Task: estimate the CCSD(T)//ωB97X-D3(BJ) result for the electron-induced dipolar dissociation of gaseous RhHF2 into H⁻ and RhF2⁺ (remark: not checked against measurements).
Answer: 0 K thermochemical limit for the reaction 12.21 eV

Task: estimate the r²SCAN+rVV10//rev-vdW-DF2 result for SiF2(ads) → SiF(ads) + F(ads) on the Ru(0001) surface (remark: not checked against measurements).
Answer: energy of reaction with all species adsorbed separately 0.52 eV

Q: What does optB88-vdW//r²SCAN+rVV10 give for the reaction MoCl5 → MoCl4* + Cl* at a full inhibitor layer of bis(dimethylamino)dimethylsilane (bound by SiMe2(NMe2)2 → SiC4H12N* + C2H6N*; 1.3 per nm²) on W(110) (clean surface) (in-plane cell area 1.48 nm²) (remark: not checked against measurements; an unconfirmed saddle; the inhibitors move aside, over an unknown barrier)?
A: The ΔE‡ relative to the separated reactants is -3.39 eV and the shift of the transition-state energy by the inhibitor, inhibited less uninhibited surface, each at its best site is 2.61 eV.

Task: estimate the r²SCAN+rVV10 result for a loss peak (mostly the Si-H stretch of SiH bonded to three Si) in the infrared difference spectrum (after less before, reacting groups only, field normal to the surface, 20 cm-1 line width) of the step Cl* + H* → HCl(g) (at two bonded surface atoms (Ge-Cl and Ge-H)) on otherwise hydrogen-terminated Si(110) surface (1.3 nm² per periodic cell) (remark: not checked against measurements; this method's intensities are noisy on Si and Ge, and weak ones by twofold or more; the product may have lower forms).
Answer: per-cell reduction in infrared intensity IIR, from peak height as a single-line equivalent 13 km/mol

Q: What does PBEsol give for rutile-structured TiO2 ((101) epi layer, fully strained to MoO2, sp. gr. P1) (remark: not checked against measurements)?
A: The lowest Γ-point optical phonon frequency (24-atom cell, no LO-TO splitting) is 50 cm^-1 and the highest long-wavelength optical phonon frequency (24-atom cell, no longitudinal-transverse splitting) is 763 cm^-1.

Task: estimate the scalar-relativistic r²SCAN result for an isolated neutral Y–Ag atom pair (lowest-energy electronic state found).
Answer: ε_HOMO(R = 0.7 Å) -3.72 eV, ε_HOMO(R = 0.8 Å) -3.78 eV, ε_HOMO(R = 0.9 Å) -3.66 eV, ε_HOMO(R = 1 Å) -3.67 eV, ε_HOMO(R = 1.1 Å) -3.66 eV and ε_HOMO(R = 1.2 Å) -3.63 eV

Task: estimate the HSE06 result for a H_O center in α-Al2O3 in R-3c, No. 167 (in the q = +1 charge state).
Answer: on-site force constant of H along the softest direction 3.4 eV/Å², intermediate principal value of the onsite force-constant tensor Φii of the hydrogen atom 4.8 eV/Å² and on-site force constant of H along the stiffest direction 6.0 eV/Å²

Task: estimate the PBEsol + Boltzmann transport with a constant mean free path result for CaNi2Si in P63/mmc, No. 194 (DFT-r2SCAN optimised crystal structure) (remark: the same calculation in r2SCAN missed its lab check; so anisotropic that a polycrystal's value can lie far from the mean).
Answer: single-band carrier concentration at 295 K from the absolute value of the mean RH 19.3 ×10²² cm⁻³ and Hall mobility at 295 K normalized to a 1 nm mean free path 0.331 cm2/V·s